Compound, System, Theory, Remark, Thermodynamic energy threshold E_thr at 0 K [eV]
the gas-phase dissociative electron attachment e⁻ + SiFBr3 → SiFBr2 + Br⁻, -, PBE0-D3(BJ)//ωB97X-D3(BJ), not checked against measurements, 0.58
the gas-phase dissociative electron attachment e⁻ + SbMe2(SMe) → SbMe(SMe) + CH3⁻, -, ωB97M-V//ωB97X-D3(BJ), not checked against measurements, 2.35
electron-impact cracking of SiH3F gas to SiH3⁺ + F + 2e⁻, -, CCSD(T)//ωB97X-D3(BJ), not checked against measurements, 14.54
the gas-phase dissociative ionization e⁻ + BFI → BF⁺ + I + 2 e⁻, -, CCSD(T)//ωB97X-D3(BJ), not checked against measurements, 12.22
gas-phase dissociative electron attachment e⁻ + Si(O)MeF → SiMeF⁻ + O, -, CCSD(T)//ωB97X-D3(BJ), not checked against measurements, 5.84
"dissociative (e,2e) reaction of gas-phase SbO yielding Sb⁺ and atomic O", -, ωB97M-V//ωB97X-D3(BJ), not checked against measurements; an atom's spin-orbit lowering may be too small, 12.68
gas-phase dissociative ionization e⁻ + CuCp(CNMe) → CuCp + CNMe⁺ + 2 e⁻, CNMe: methyl isocyanide, B2GP-PLYP-D3(BJ)//ωB97X-D3(BJ), not checked against measurements, 13.64
InO⁻ + F dissociation channel of electron attachment to an isolated InOF molecule, -, r2SCAN-D4//ωB97X-D3(BJ), not checked against measurements, 1.87
formation of AlI3⁻ and neutral AlI3 by DEA to gaseous [AlI3]2, -, r2SCAN-D4//ωB97X-D3(BJ), not checked against measurements, -0.88
gas-phase dissociative ionization e⁻ + Si(NEt2)(OMe)3 → Si(OMe)3 + NEt2⁺ (rearranged) + 2 e⁻, -, ωB97M-V//ωB97X-D3(BJ), not checked against measurements, 9.53
AlI⁻ + Cl dissociation channel of electron attachment to an isolated AlClI molecule, -, r2SCAN-D4//ωB97X-D3(BJ), not checked against measurements, 2.76
gas-phase ion-pair dissociation e⁻ + CoOF → CoF⁺ + O⁻ + e⁻, -, PBE0-D3(BJ)//ωB97X-D3(BJ), not checked against measurements, 11.65
electron-attachment-induced cleavage of vapor-phase MoF2Cl4 into neutral MoF2Cl3 and the atomic chlorine anion, -, r2SCAN-D4//ωB97X-D3(BJ), not checked against measurements, -1.66
the gas-phase ion-pair formation e⁻ + GeF4(NCMe) → GeF3(NCMe)⁺ + F⁻ + e⁻, NCMe: acetonitrile, ωB97M-V//ωB97X-D3(BJ), not checked against measurements, 8.65
electron-attachment-induced cleavage of vapor-phase InFCl into neutral InCl and the atomic fluorine anion, -, r2SCAN-D4//ωB97X-D3(BJ), not checked against measurements, -0.40
gas-phase dissociative electron attachment e⁻ + nPrSH → CH3CH2CH2S + H⁻, parent molecule: 1-propanethiol, PBE0-D3(BJ)//ωB97X-D3(BJ), not checked against measurements, 2.96